Simulation summary

According to hybrid DFT (HSE06), In2B2P3As (P3m1) (remark: without LO-TO splitting) has a highest zone-center phonon frequency of 846 cm-1.
According to MS0, ScTi₂AsO₆ (No. 146) has a net magnetic moment of 0.20 μB/atom.
At the DFT (r2SCAN) level, SnSi₄O₉ (No. 5) (at a pressure of 6 GPa) (remark: doubtful) shows a hole mass (harmonic mean over directions) of 2.546 m_e.
At the PET-MAD-S 1.6+D3(BJ) (machine-learned potential) level, POI₃ (No. 31) shows a volume of 36.8 Å³/atom.
According to PET-OMAD-S (machine-learned potential), PbSnCdSe₃ (No. 107) has a volume of 25.8 Å³/atom.
According to DFT (r2SCAN), BaMg₂Au₂ (No. 139) (+0.75% axial strain in the [001] direction) has a mean transverse strain of -0.246 %.
At the rSCAN level, Nb₂CrRu (No. 225) shows a volume of 15.3 Å³/atom.
At the rMS-RPBEl level, Fe8PtNi (P3m1) shows a density of states within about 0.2 eV of the Fermi level of 1.025 states/eV per atom, a spin polarisation near the Fermi level of -68.85 % and a largest spin moment on one atom of 2.864 μB.
According to DFT (r2SCAN), NaCl-type InP has a bulk modulus of 85 GPa. In experiments on InP (Fm-3m), the bulk modulus is 130 GPa (6-coordinate, high-pressure phase).
At the PET-MAD-S 1.6 (machine-learned potential) level, Ga₃Se₂S (No. 71) (remark: without LO-TO splitting) shows a highest zone-center phonon frequency of 176 cm-1.
According to DFT (PBEsol), BeCaTe₂ (No. 122) (remark: doubtful: it relaxed to a cell whose proportions differ from the given one's by over 8%) has a hole mass (harmonic mean over directions) of 0.327 m_e.
According to DFT (PBEsol), YCo2P2 (P4/nmm) (on the lattice of YRh2P2) has a calculated band gap of 0.00 eV.
At the DFT (r2SCAN) level, HfSnO₄ (No. 115) (at a pressure of 12 GPa) shows a hole mass (harmonic mean over directions) of 1.491 m_e.
At the PBEsol+SOC level, MnCoGe (P63/mmc) shows a calculated band gap of 0.00 eV.
According to PET-MAD-S 1.6 (machine-learned potential), PtBiSe (Pmn21) has a volume of 24.0 Å³/atom.
According to hybrid DFT (HSE06), CsNa2As (Fm-3m) has a calculated smallest direct gap of 1.187 eV.
At the HSE06+BSE level, BiAlO₃ (No. 167) shows a refractive index at 589 nm with excitons of 2.736.
At the M06-SX level, Hf₂Ni₄ZnAl (No. 164) shows a volume of 14.1 Å³/atom.
At the DFT (r2SCAN) level, K2PbCd2Te4 (C2/m) (-1% uniaxial strain along [100]) shows an energy relative to the unstrained cell of 0.514 meV/atom and a uniaxial stress, positive in tension of -0.393 GPa.
According to DD-RSH-CAM, In₃Al₂PSb₄ (No. 8) has a calculated smallest direct gap of 0.781 eV.
At the MS0 level, LiNa₂AgO₂ (No. 139) shows a mean electron effective mass of 0.91 m_e.
According to MACE-MPA-0 (machine-learned potential), USn (No. 141) has a formation energy of 0.07 eV/atom.
At the hybrid DFT (HSE06) level, Ta₃Ir₃Ge₂Si (No. 189) (remark: doubtful: it includes the strain energy of another functional's geometry) shows a formation energy of -0.63 eV/atom.
At the DFT (PBEsol) level, AgCu₂Cl₄ (No. 111) (at a pressure of 2 GPa) (remark: doubtful: the average over energy may be far from the value at the Fermi level itself, and can even change the other way) shows a density of states within about 0.2 eV of the Fermi level of 0.978 states/eV per atom.
According to PET-OMat-S (machine-learned potential), Co₄Pt₃Ni₃ (No. 156) has a formation energy of 0.03 eV/atom.
At the SG4 level, Cs₂NiTeO₆ (No. 164) (at a pressure of 16 GPa) shows a volume of 14.0 Å³/atom.
At the DFT (r2SCAN) level, Sn₃Ge₂Si₇ (No. 8) (+1.2% axial strain in the [001] direction) shows a volume of 23.8 Å³/atom.
According to r2SCAN+D3(BJ), ZrMo2O8 (C2/m) (+1.6% uniaxial strain along [001]) has a mean electron effective mass of 1.01 m_e.
At the r2SCAN0 level, As₂InSe₄Cl (No. 12) shows a calculated band gap of 2.23 eV.
According to DFT (PBEsol), Sr₃Hf₂Se₇ (No. 139) has a formation energy of -1.55 eV/atom.
According to DFT (PBEsol), Mo₃Sb (No. 223) (+3% biaxial strain parallel to (001)) has a calculated band gap of 0.00 eV.
According to WC, BiSbO4 (Cmc21) has a mean electron effective mass of 1.23 m_e.